First-principles data

Crystal & Space group & Theory & Remark & Formation energy per atom [eV atom⁻¹] \\
\hline
Cu₂Se₃ & Immm, orthorhombic & AM05 & doubtful: it includes the strain energy of another functional's geometry & 0.1 \\
La₂Ni₃MnGe₄ & P4̄m2, tetragonal & DFT-r2SCAN & - & -0.7 \\